## α-quartz SiO2 (P3221), Hf on Si's site next to Zr on Si's site, charge +1, spin 1/2, about C1 symmetry, nucleus: O with 1 Si at 1.62 Å and 1 Zr at 1.90 Å, 2.52 Å from the atom with the most spin
HSE06 results
N$_p$↑ − N$_p$↓ in the atom's PAW sphere: 0.037 electrons

## hydroxylated ($\bar{1}$11) face of monoclinic-phase HfO$_2$ with singly coordinated OH at 2.3 nm⁻² and bridging OH at 2.3 nm⁻², band of the O-H stretch of weakly hydrogen-bonded OH bonded to Al and Hf (one mode per cell) at the reacting site after the step O-H* + AlEt3 → O-AlEt2* + C2H6, 1.3 nm² cell
PBEsol results
remark: not checked against measurements; the product may have lower forms; rough, from few k-points
IR intensity per cell summed over both in-plane directions: 110 km/mol